Calculations on Y on Al's site in wurtzite AlN (P63mc) (charge +1, spin 1/2, about Cs symmetry) with PBEsol on HSE06 geometries yield a net spin magnetization summed over all Al sites of 0.02 electrons, a net spin magnetization summed over all N sites of 0.93 electrons and a net spin magnetization summed over all Y sites of 0.05 electrons.

With r²SCAN on HSE06 geometries, we obtain for Ga incorporated on the Al sublattice complexed with F incorporated on the O sublattice in sapphire (Al<sub>2</sub>O<sub>3</sub>) (spin-1/2 center with charge 0 and roughly C1 symmetry) (remark: this charge is never the stable one) a net spin magnetization summed over all Al sites of 0.02 electrons, a net spin magnetization summed over all F sites of 0.11 electrons, a net spin magnetization summed over all Ga sites of 0.48 electrons and a net spin magnetization summed over all O sites of 0.39 electrons.

With PBEsol on HSE06 geometries, we obtain for F incorporated on the O sublattice complexed with Al incorporated on the Ge sublattice in quartz-type GeO<sub>2</sub> (spin-1/2 center with charge +1 and roughly C1 symmetry) (remark: HSE06, which gave the structure, may spread the hole too far) a net spin magnetization summed over all Al sites of -0.01 electrons, a net spin magnetization summed over all F sites of 0.00 electrons, a net spin magnetization summed over all Ge sites of -0.01 electrons and a net spin magnetization summed over all O sites of 1.02 electrons.